DFT results

Calculations on MgAgInTe3 (space group Cm, no. 8) with vdW-DF (remark: doubtful: the gap is so narrow that the bands may be inverted) yield a hole eff. mass (directional harmonic avg.) of 0.713 mₑ.